DFT-r2SCAN gives the (010) surface plane of Ga<sub>4</sub>AsSb<sub>3</sub> (Cm) (10.6 Å thick layer) a surface energy σ of 0.56 J m⁻².
DFT-PBEsol predicts that the (10-10) surface plane of In<sub>2</sub>AlP<sub>3</sub> (P-3m1) (13.0 Å thick layer) has a surface energy σ of 0.79 J m⁻².
DFT-PBE gives the (0001) surface plane of Mg<sub>3</sub>Au (P-3c1) (8.6 Å thick layer) a surface energy σ of 0.78 J m⁻².
WC gives the (010) surface plane of Ti<sub>2</sub>PtNiSi<sub>2</sub> (P2<sub>1</sub>/m) (7.4 Å thick layer) (remark: doubtful: it includes the strain energy of another functional's geometry) a surface energy σ of 2.63 J m⁻².
SevenNet-l3i5 (machine-learned potential) gives the (10-10) surface plane of 2H-InAs (11.2 Å thick layer) a surface energy σ of 0.42 J m⁻². In experiments on InAs (F-43m), the surface energy is 0.43 J/m² (single crystal, (110) face, indentation).
PET-MAD-S 1.6 (machine-learned potential) gives the (10-10) surface of Mg2Sn (P-62m) (4.9 Å film) a surface energy σ of 0.48 J m⁻².
DFT-r2SCAN gives the (100) surface plane of Pb<sub>5</sub>Se<sub>4</sub>Te (C2/m) (12.6 Å thick layer) (remark: doubtful: it includes the strain energy of another functional's geometry) a surface energy σ of 0.42 J m⁻².
DFT-PBE gives the (110) surface plane of AlN (F-43m) (7.8 Å thick layer) a surface energy σ of 2.22 J m⁻².
DFT (LDA) gives the (11-20) surface plane of CuPt-ordered In<sub>2</sub>SbAs (6.7 Å thick layer) (remark: doubtful: it includes the strain energy of another functional's geometry) a surface energy σ of 0.58 J m⁻².
DFT-PBE predicts that the (010) surface of CoTe2 (Pnnm) (12.4 Å film) (remark: doubtful: it includes the strain energy of another functional's geometry) has a surface energy σ of 0.21 J m⁻².
DFT-PBE predicts that the (010) surface of CuInSeS (Cc) (4.0 Å film) (remark: doubtful: it includes the strain energy of another functional's geometry) has a surface energy σ of 0.34 J m⁻².
DFT-PBEsol predicts that the (10-10) surface plane of Zr<sub>2</sub>InC MAX phase (14.4 Å thick layer) has a surface energy σ of 2.39 J m⁻².
DFT-PBE predicts that the (110) surface plane of α-Ca (17.4 Å thick layer) (remark: doubtful: it includes the strain energy of another functional's geometry) has a surface energy σ of 0.56 J m⁻².
DFT (LDA) predicts that the (001) surface of rutile TiO2 (P42/mnm) (8.8 Å film) has a surface energy σ of 1.53 J m⁻². Experiment gives TiO2 (rutile, P42/mnm) a mean surface energy of 2.2 J/m² (calorimetry).
DFT-PBE gives the (11-20) surface plane of ZnSiN<sub>2</sub> (R3m) (7.7 Å thick layer) a surface energy σ of 1.00 J m⁻².
RPBE predicts that the (001) surface plane of SnGeO<sub>4</sub> (P2<sub>1</sub>/c) (4.9 Å thick layer) (remark: doubtful: it includes the strain energy of another functional's geometry) has a surface energy σ of 1.05 J m⁻².
vdW-DF-cx gives the (100) surface of WMo (Cmmm) (7.9 Å film) (remark: doubtful: it includes the strain energy of another functional's geometry) a surface energy σ of 4.29 J m⁻².
DFT (LDA) predicts that the (11-20) surface plane of Si<sub>2</sub>CGe (P3m1) (6.9 Å thick layer) (remark: doubtful: it includes the strain energy of another functional's geometry) has a surface energy σ of 0.60 J m⁻².
DFT-PBE gives the (0001) surface plane of Li<sub>3</sub>Bi (P6<sub>3</sub>/mmc) (12.7 Å thick layer) (remark: doubtful: it includes the strain energy of another functional's geometry) a surface energy σ of 0.32 J m⁻².
DFT-PBE gives the (101) surface of ThCr2Si2-type LaCo2P2 (I4/mmm) (7.1 Å film) (remark: doubtful: it includes the strain energy of another functional's geometry) a surface energy σ of 1.25 J m⁻².
WC gives the (110) surface plane of InSb (11.7 Å thick layer) (remark: doubtful: it includes the strain energy of another functional's geometry) a surface energy σ of 0.44 J m⁻².
PET-OMat-S (machine-learned potential) predicts that the (110) surface plane of B1 SrTe (4.7 Å thick layer) has a surface energy σ of 0.45 J m⁻².
DFT-PBEsol gives the (110) surface plane of L10 CoNi (P4/mmm) (5.1 Å thick layer) a surface energy σ of 2.85 J m⁻².
DFT-PBEsol predicts that the (11-20) surface of GaAlSb2 (R3m) (6.5 Å film) has a surface energy σ of 0.62 J m⁻².
DFT-PBEsol gives the (10-10) surface plane of alpha-Zr (P6<sub>3</sub>/mmc) (16.5 Å thick layer) a surface energy σ of 1.82 J m⁻². Experimentally, Zr (α (hcp), P63/mmc) has a mean surface energy of 1.9 J/m².
vdW-DF-C09 gives the (11-20) surface of MgCdZnO3 (P3m1) (10.1 Å film) (remark: doubtful: it includes the strain energy of another functional's geometry) a surface energy σ of 1.24 J m⁻².
MACE-MPA-0 (machine-learned potential) predicts that the (010) surface plane of thenardite (Na<sub>2</sub>SO<sub>4</sub>) (Fddd) (11.9 Å thick layer) has a surface energy σ of 0.47 J m⁻².
PBE+D3(BJ) gives the (11-20) surface of Cd3SSeTe (P3m1) (6.6 Å film) (remark: doubtful: it includes the strain energy of another functional's geometry) a surface energy σ of 0.49 J m⁻².
DFT-PBEsol gives the (001) surface plane of LiAlO<sub>2</sub> (P4<sub>1</sub>2<sub>1</sub>2) (4.7 Å thick layer) a surface energy σ of 1.68 J m⁻².
DFT-PBEsol predicts that the (100) surface of GeSc2SeTe3 (Imm2) (8.6 Å film) has a surface energy σ of 0.31 J m⁻².
DFT-PBE predicts that the (010) surface of FeSb2 (Pnnm) (9.6 Å film) (remark: doubtful: it includes the strain energy of another functional's geometry) has a surface energy σ of 1.03 J m⁻².
DFT (LDA) predicts that the (010) surface plane of BaSrCuO<sub>3</sub> (Imm2) (4.0 Å thick layer) has a surface energy σ of 0.94 J m⁻².